Relaxed structures from a DFT study of interstitial F at the Si core of the 90° Shockley partial in SiC (F-43m)

They can include metastable forms and reference structures, such as a clean host or a free molecule. Learned potentials proposed many of the starting structures, and made any amorphous part.

The defect in the dipole's cell (C288FSi288, charge +1), relaxed in r2SCAN:
577
Lattice="15.0888 -15.1411 0.0158 16.9147 15.1411 -0.0209 0 0 12.3218" pbc="T T T"
Si 17.444 -12.284 0.011
C 12.052 -10.414 0.01
Si 13.834 -9.778 0.009
C 8.444 -7.879 0.017
C 13.823 -7.882 0.006
Si 15.608 -7.255 0.005
C 15.648 -5.363 0.004
C 20.929 -5.386 0.005
Si 22.702 -4.792 0.021
Si 6.588 -4.707 0.012
C 22.756 -2.907 0.023
C 27.843 -2.923 0.007
C 6.494 -2.822 0.007
Si 2.86 -2.198 0.011
Si 14.054 -2.198 0
C 2.595 -0.309 0.032
C 14.331 -0.309 0.001
Si 0.792 0.32 0.004
Si 5.925 0.361 0.005
Si 11.327 0.525 0.03
C 16.296 2.213 -0.004
C 27.266 2.156 0.005
Si 18.098 2.844 -0.007
Si 29.04 2.829 -0.006
Si 12.864 2.915 -0.004
C 18.161 4.733 -0.001
C 23.553 4.683 0.028
C 12.874 4.764 0.002
Si 25.354 5.332 0.005
Si 14.641 5.379 0
Si 19.957 5.353 0.004
C 9.339 7.227 -0.003
C 14.637 7.252 0.004
C 19.967 7.25 0.002
Si 11.102 7.843 0.018
Si 16.402 7.886 -0.001
Si 21.754 7.883 0.007
C 11.08 9.705 0.046
C 16.36 9.771 -0.005
C 21.722 9.782 -0.003
Si 12.825 10.349 0.004
Si 18.122 10.406 -0.007
C 18.021 12.295 -0.015
Si 14.466 12.904 -0.018
Si 23.55 2.755 0.064
Si 24.525 -2.329 0.169
F 9.789 0.025 0.244
C 25.058 -0.505 0.605
C 26.59 -0.498 1.316
Si 8.447 0.481 1.347
C 13.047 -12.936 1.547
C 14.735 -10.406 1.549
C 20.023 -10.366 1.533
Si 16.501 -9.771 1.548
C 11.131 -7.883 1.547
C 16.491 -7.885 1.545
C 21.775 -7.888 1.538
Si 12.931 -7.254 1.548
Si 18.261 -7.252 1.544
Si 23.546 -7.301 1.549
C 18.295 -5.371 1.542
C 7.547 -5.297 1.548
C 12.969 -5.35 1.546
Si 20.07 -4.757 1.544
Si 9.364 -4.662 1.51
Si 14.777 -4.732 1.545
C 20.155 -2.873 1.538
C 14.889 -2.836 1.546
C 9.402 -2.727 1.453
Si 11.35 -2.156 1.52
Si 16.711 -2.205 1.538
C 22.179 -0.385 1.488
C 16.958 -0.319 1.527
Si 18.782 0.31 1.497
Si 30.165 0.31 1.512
C 3.244 2.23 1.537
C 13.67 2.224 1.543
C 18.973 2.198 1.527
C 8.436 2.295 1.474
Si 20.806 2.804 1.533
Si 4.961 2.91 1.52
Si 10.211 2.911 1.533
Si 15.451 2.855 1.541
C 15.503 4.737 1.541
C 20.852 4.709 1.542
C 26.245 4.668 1.539
C 10.215 4.76 1.53
Si 6.689 5.4 1.509
Si 11.988 5.37 1.544
Si 17.284 5.369 1.54
C 17.292 7.257 1.54
C 22.668 7.252 1.549
Si 13.747 7.866 1.546
Si 19.072 7.889 1.54
C 13.71 9.742 1.548
C 19.036 9.784 1.536
Si 15.459 10.391 1.536
Si 20.813 10.426 1.535
C 15.365 12.276 1.524
Si 17.101 12.927 1.524
C 16.877 14.819 1.521
Si 14.806 -12.296 1.551
Si 11.131 -9.803 1.552
Si 7.545 -7.233 1.56
C 23.543 -5.454 1.558
Si 25.292 -4.845 1.624
C 3.81 -2.817 1.557
Si 21.93 -2.276 1.552
Si 26.965 -2.334 1.554
Si 5.587 -2.15 1.57
C 5.279 -0.259 1.623
C 11.814 -0.28 1.589
Si 3.438 0.345 1.573
Si 13.576 0.335 1.583
Si 26.269 2.727 1.552
Si 22.658 5.328 1.567
C 11.985 7.23 1.555
C 25.264 -3.002 1.713
C 24.388 2.106 1.656
Si 23.926 0.229 1.869
C 9.094 -0.281 2.918
Si 8.593 -2.127 3.035
C 29.273 -0.339 3.011
Si 21.352 0.266 3.018
Si 27.398 0.262 2.963
Si 7.564 2.959 3.036
C 7.577 4.8 3.044
C 15.706 -12.927 3.091
Si 17.452 -12.284 3.096
C 12.049 -10.421 3.089
C 17.39 -10.402 3.088
Si 13.831 -9.782 3.088
Si 19.143 -9.759 3.084
C 8.443 -7.882 3.097
C 13.823 -7.886 3.086
C 19.131 -7.889 3.083
Si 15.608 -7.258 3.085
Si 20.894 -7.277 3.08
Si 10.237 -7.231 3.085
C 15.649 -5.367 3.083
C 20.906 -5.421 3.084
C 10.257 -5.299 3.072
Si 22.672 -4.851 3.091
Si 12.082 -4.705 3.085
Si 17.436 -4.738 3.082
Si 6.648 -4.642 3.094
C 22.68 -3.025 3.088
C 17.543 -2.85 3.078
C 27.846 -2.909 3.102
C 12.169 -2.8 3.091
C 6.641 -2.665 3.091
Si 2.855 -2.2 3.092
Si 14.04 -2.197 3.09
Si 19.335 -2.226 3.076
C 2.603 -0.309 3.097
C 14.333 -0.314 3.124
C 19.56 -0.338 3.055
Si 0.805 0.322 3.075
Si 16.137 0.322 3.09
Si 10.883 0.361 3.079
C 11.023 2.235 3.065
C 16.3 2.21 3.079
C 21.666 2.155 3.096
C 27.242 2.162 3.065
C 5.813 2.356 3.071
Si 18.102 2.841 3.073
Si 29.028 2.819 3.061
Si 12.804 2.857 3.078
C 12.849 4.731 3.082
C 18.165 4.734 3.077
C 23.549 4.681 3.128
Si 25.354 5.328 3.087
Si 9.343 5.389 3.072
Si 14.624 5.362 3.081
Si 19.963 5.357 3.082
C 9.34 7.24 3.079
C 14.629 7.24 3.084
C 19.979 7.264 3.08
Si 11.107 7.841 3.101
Si 16.397 7.88 3.08
Si 21.772 7.904 3.085
C 11.09 9.691 3.128
C 16.357 9.766 3.076
C 21.76 9.83 3.076
Si 12.825 10.353 3.094
Si 18.12 10.403 3.074
C 18.018 12.292 3.066
Si 14.461 12.913 3.056
Si 5.985 0.508 3.212
Si 23.538 2.756 3.185
Si 24.361 -2.353 3.265
C 23.85 -0.518 3.73
Si 8.105 0.511 4.283
C 22.314 -0.506 4.403
C 26.733 -0.384 4.548
C 13.033 -12.939 4.623
Si 14.8 -12.301 4.629
C 14.731 -10.41 4.629
C 20.026 -10.364 4.633
Si 11.148 -9.781 4.63
Si 16.499 -9.774 4.628
C 11.14 -7.871 4.624
C 16.488 -7.888 4.626
C 21.778 -7.884 4.621
Si 18.258 -7.256 4.623
Si 23.548 -7.29 4.636
Si 7.544 -7.233 4.638
Si 12.935 -7.249 4.624
C 12.973 -5.35 4.62
C 18.29 -5.379 4.622
C 23.546 -5.437 4.643
C 7.548 -5.298 4.634
Si 20.064 -4.771 4.622
Si 9.364 -4.667 4.627
Si 14.78 -4.734 4.622
C 20.142 -2.898 4.619
C 3.804 -2.83 4.624
C 14.894 -2.845 4.622
C 9.403 -2.734 4.627
Si 21.913 -2.333 4.61
Si 26.959 -2.276 4.631
Si 11.3 -2.157 4.649
Si 16.711 -2.208 4.619
Si 5.57 -2.147 4.631
C 16.96 -0.322 4.622
Si 3.407 0.336 4.648
Si 13.452 0.339 4.646
Si 18.761 0.313 4.602
Si 30.144 0.307 4.571
C 3.247 2.229 4.623
C 13.644 2.218 4.619
C 18.96 2.203 4.616
C 8.436 2.318 4.556
Si 15.435 2.846 4.616
Si 20.786 2.818 4.62
Si 26.339 2.806 4.637
Si 4.968 2.913 4.626
Si 10.196 2.901 4.604
C 15.497 4.732 4.619
C 20.845 4.719 4.627
C 26.28 4.712 4.622
C 10.216 4.761 4.608
Si 22.652 5.34 4.649
Si 6.694 5.4 4.599
Si 11.986 5.367 4.626
Si 17.281 5.364 4.618
C 11.987 7.23 4.637
C 17.291 7.253 4.619
C 22.666 7.26 4.63
Si 13.748 7.864 4.627
Si 19.071 7.885 4.62
C 13.715 9.736 4.627
C 19.035 9.779 4.613
Si 15.46 10.393 4.615
Si 20.812 10.421 4.615
C 15.365 12.282 4.602
Si 17.103 12.929 4.603
C 16.877 14.822 4.587
Si 25.302 -4.832 4.682
C 25.279 -2.981 4.738
C 5.162 -0.281 4.684
C 11.578 -0.271 4.682
C 24.56 2.14 4.74
Si 24.99 0.256 4.953
C 7.82 -0.283 5.979
Si 21.528 0.256 6.046
Si 8.317 -2.141 6.103
C 19.653 -0.342 6.099
C 29.354 -0.342 6.126
Si 16.112 0.322 6.147
Si 27.564 0.261 6.081
C 21.699 2.156 6.136
C 5.87 2.257 6.148
Si 7.583 2.934 6.113
C 7.578 4.786 6.131
Si 9.344 5.384 6.149
C 18.026 12.297 6.146
Si 14.466 12.905 6.143
C 15.703 -12.927 6.171
Si 17.449 -12.285 6.174
C 12.052 -10.414 6.172
C 17.391 -10.398 6.169
Si 13.833 -9.778 6.17
Si 19.143 -9.743 6.165
C 8.444 -7.878 6.178
C 13.823 -7.882 6.167
C 19.136 -7.871 6.164
Si 15.608 -7.256 6.166
Si 20.906 -7.258 6.163
Si 10.241 -7.24 6.166
C 15.648 -5.366 6.164
C 20.93 -5.386 6.166
C 10.273 -5.325 6.154
Si 22.703 -4.793 6.182
Si 6.598 -4.695 6.174
Si 12.093 -4.717 6.161
Si 17.437 -4.738 6.162
C 22.756 -2.907 6.183
C 27.843 -2.922 6.168
C 6.522 -2.802 6.169
C 12.2 -2.823 6.157
C 17.548 -2.849 6.158
Si 2.868 -2.197 6.173
Si 14.043 -2.202 6.159
Si 19.348 -2.224 6.151
C 2.609 -0.309 6.192
C 14.308 -0.318 6.156
Si 0.8 0.321 6.164
Si 6.04 0.364 6.186
C 16.288 2.209 6.156
C 27.266 2.157 6.166
C 11.074 2.34 6.154
Si 18.092 2.842 6.153
Si 23.55 2.756 6.225
Si 29.039 2.829 6.155
Si 12.83 2.896 6.159
C 18.159 4.732 6.16
C 23.553 4.683 6.189
C 12.87 4.759 6.165
Si 25.353 5.332 6.166
Si 14.634 5.376 6.162
Si 19.956 5.354 6.165
C 9.341 7.235 6.157
C 14.637 7.251 6.166
C 19.968 7.253 6.163
Si 11.105 7.848 6.179
Si 16.402 7.886 6.16
Si 21.757 7.887 6.168
C 11.081 9.709 6.207
C 16.362 9.772 6.156
C 21.73 9.79 6.158
Si 12.826 10.351 6.166
Si 18.125 10.407 6.154
Si 24.525 -2.329 6.33
Si 10.918 0.496 6.296
C 25.058 -0.504 6.766
Si 8.817 0.503 7.351
C 26.59 -0.497 7.477
C 9.412 -2.724 7.617
C 22.18 -0.386 7.649
C 8.45 2.315 7.636
C 13.047 -12.936 7.707
Si 14.806 -12.295 7.71
C 14.734 -10.406 7.709
C 20.028 -10.369 7.693
Si 11.13 -9.803 7.713
Si 16.501 -9.771 7.708
C 11.13 -7.883 7.709
C 16.49 -7.885 7.706
C 21.776 -7.888 7.7
Si 12.93 -7.255 7.708
Si 18.261 -7.252 7.704
Si 23.547 -7.299 7.711
Si 7.546 -7.229 7.721
C 23.544 -5.453 7.72
C 12.969 -5.353 7.706
C 18.295 -5.371 7.703
C 7.55 -5.292 7.71
Si 20.07 -4.757 7.706
Si 9.367 -4.658 7.673
Si 14.777 -4.734 7.703
C 20.156 -2.873 7.699
C 3.819 -2.813 7.717
C 14.89 -2.842 7.7
Si 21.931 -2.276 7.713
Si 26.965 -2.333 7.715
Si 11.345 -2.153 7.683
Si 16.711 -2.207 7.694
Si 5.602 -2.145 7.731
C 11.772 -0.301 7.739
C 16.965 -0.321 7.674
Si 3.464 0.343 7.724
Si 13.522 0.327 7.707
Si 18.784 0.309 7.652
Si 30.165 0.31 7.67
C 3.253 2.229 7.695
C 13.657 2.217 7.698
C 18.974 2.198 7.685
Si 26.269 2.727 7.713
Si 15.438 2.85 7.697
Si 20.806 2.804 7.692
Si 4.974 2.905 7.68
Si 10.202 2.945 7.686
C 15.5 4.734 7.701
C 20.852 4.709 7.702
C 26.245 4.668 7.7
C 10.222 4.789 7.7
Si 22.659 5.329 7.728
Si 6.694 5.398 7.672
Si 11.992 5.378 7.704
Si 17.281 5.367 7.7
C 11.99 7.238 7.716
C 17.292 7.257 7.701
C 22.669 7.254 7.71
Si 13.749 7.87 7.707
Si 19.073 7.89 7.701
C 13.712 9.745 7.709
C 19.039 9.786 7.697
Si 15.46 10.392 7.697
Si 20.818 10.43 7.697
C 15.366 12.277 7.684
Si 17.102 12.928 7.683
C 16.876 14.819 7.675
Si 25.292 -4.843 7.785
C 5.323 -0.258 7.774
C 24.388 2.106 7.816
C 25.264 -3.001 7.875
Si 23.927 0.229 8.03
C 9.104 -0.27 9.103
Si 27.399 0.262 9.124
C 15.705 -12.927 9.248
C 12.049 -10.421 9.25
C 17.39 -10.402 9.247
Si 13.831 -9.782 9.248
Si 19.143 -9.76 9.241
C 13.823 -7.886 9.247
C 19.13 -7.889 9.243
Si 15.608 -7.257 9.245
Si 20.895 -7.278 9.242
Si 10.236 -7.228 9.247
C 15.648 -5.366 9.243
C 20.906 -5.421 9.246
C 10.257 -5.294 9.236
Si 12.085 -4.708 9.244
Si 17.436 -4.737 9.242
C 22.68 -3.025 9.25
C 12.176 -2.809 9.247
C 17.543 -2.849 9.238
Si 2.853 -2.201 9.248
Si 14.045 -2.197 9.24
Si 19.335 -2.225 9.236
Si 8.602 -2.099 9.193
C 2.598 -0.31 9.239
C 14.359 -0.316 9.235
C 19.56 -0.337 9.214
C 29.273 -0.339 9.171
Si 0.804 0.322 9.226
Si 16.15 0.323 9.228
Si 21.353 0.267 9.178
Si 10.897 0.351 9.242
C 11.026 2.234 9.219
C 16.304 2.211 9.232
C 27.242 2.162 9.225
C 5.816 2.349 9.233
Si 18.104 2.842 9.23
Si 29.028 2.819 9.221
Si 7.573 2.94 9.182
Si 12.804 2.856 9.231
C 12.851 4.732 9.243
C 18.167 4.735 9.237
C 7.579 4.793 9.208
Si 25.354 5.329 9.247
Si 9.342 5.391 9.235
Si 14.625 5.362 9.24
Si 19.964 5.358 9.242
C 9.339 7.242 9.244
C 14.63 7.241 9.245
C 19.979 7.264 9.24
Si 16.397 7.88 9.241
Si 21.773 7.905 9.246
C 16.357 9.766 9.237
C 21.761 9.831 9.238
Si 18.119 10.403 9.234
C 18.017 12.292 9.224
Si 14.461 12.914 9.216
Si 17.451 -12.285 9.251
C 8.443 -7.881 9.258
Si 22.672 -4.851 9.253
Si 6.65 -4.636 9.257
C 27.846 -2.908 9.262
C 6.642 -2.663 9.257
C 21.667 2.155 9.256
Si 23.539 2.756 9.345
C 23.55 4.682 9.289
Si 11.107 7.842 9.262
C 11.09 9.692 9.289
Si 12.826 10.354 9.254
Si 24.36 -2.353 9.427
Si 5.986 0.498 9.375
C 23.85 -0.518 9.892
Si 8.059 0.504 10.442
C 22.313 -0.506 10.565
C 26.734 -0.384 10.709
Si 30.144 0.307 10.731
C 8.434 2.306 10.725
C 16.878 14.822 10.743
C 13.032 -12.94 10.783
Si 14.8 -12.301 10.788
C 14.731 -10.41 10.789
C 20.022 -10.364 10.791
Si 11.149 -9.78 10.791
Si 16.498 -9.774 10.788
C 11.141 -7.87 10.785
C 16.487 -7.888 10.786
C 21.777 -7.888 10.783
Si 18.258 -7.256 10.783
Si 23.546 -7.291 10.799
Si 7.545 -7.231 10.798
Si 12.936 -7.249 10.786
C 12.974 -5.35 10.782
C 18.289 -5.377 10.783
C 23.545 -5.437 10.806
C 7.549 -5.296 10.796
Si 20.063 -4.77 10.783
Si 25.301 -4.833 10.844
Si 9.364 -4.656 10.791
Si 14.78 -4.732 10.783
C 20.141 -2.896 10.78
C 3.792 -2.837 10.784
C 14.895 -2.839 10.78
C 9.401 -2.711 10.797
Si 21.912 -2.333 10.771
Si 26.959 -2.277 10.792
Si 5.552 -2.151 10.786
Si 11.328 -2.159 10.802
Si 16.713 -2.205 10.778
C 5.108 -0.289 10.818
C 11.728 -0.277 10.786
C 16.961 -0.318 10.776
Si 3.376 0.335 10.795
Si 13.552 0.337 10.756
Si 18.763 0.315 10.761
C 3.237 2.229 10.781
C 13.665 2.224 10.773
C 18.962 2.204 10.775
Si 20.787 2.819 10.78
Si 26.34 2.806 10.798
Si 4.958 2.913 10.778
Si 10.195 2.886 10.75
Si 15.451 2.853 10.772
C 10.217 4.749 10.772
C 15.503 4.736 10.78
C 20.846 4.72 10.787
C 26.28 4.712 10.783
Si 22.652 5.341 10.809
Si 6.692 5.395 10.756
Si 11.985 5.366 10.782
Si 17.285 5.366 10.778
C 11.986 7.227 10.798
C 17.291 7.254 10.78
C 22.666 7.26 10.791
Si 13.748 7.863 10.786
Si 19.071 7.884 10.78
C 13.714 9.736 10.788
C 19.032 9.777 10.774
Si 15.459 10.392 10.776
Si 20.807 10.417 10.775
C 15.364 12.282 10.762
Si 17.102 12.929 10.762
C 25.279 -2.981 10.9
C 24.56 2.14 10.901
Si 24.991 0.256 11.114
C 7.642 -0.29 12.181
Si 21.525 0.257 12.208
Si 27.565 0.261 12.243
C 15.698 -12.928 12.332
C 17.389 -10.398 12.329
Si 19.14 -9.742 12.324
C 19.135 -7.871 12.324
Si 20.905 -7.258 12.323
Si 10.242 -7.239 12.326
C 10.273 -5.322 12.315
Si 12.094 -4.718 12.323
Si 17.437 -4.736 12.323
C 12.207 -2.819 12.32
C 17.546 -2.846 12.32
Si 19.346 -2.223 12.312
Si 8.27 -2.149 12.268
C 19.648 -0.34 12.262
C 29.357 -0.343 12.287
Si 16.131 0.326 12.312
C 21.698 2.156 12.298
C 5.843 2.257 12.307
C 11.099 2.319 12.311
Si 7.563 2.925 12.258
C 7.572 4.777 12.294
Si 9.339 5.373 12.306
